Computed values

| Compound | Case | Functional | Remark | Gibbs free energy of activation ΔG‡ at 25 °C for the greatest climb from the reactants or any previously reached minimum (whether or not on the path) [kJ/mol] | Common logarithm of the transition-state theory (TST) rate per bond per second in 1 molar etchant at 25 °C |
|---|---|---|---|---|---|
| F⁻-assisted Si–O hydrolysis step in the aqueous etching of SiO2 (modeled by the Si(OH)F2-OSiH3 cluster) | plus 3 explicit H2O, etchant conc. 1 M, proceeding associatively | r2SCAN-D4/SMD//B3LYP-D4 | this method missed its lab check | 56.5 | 2.9 |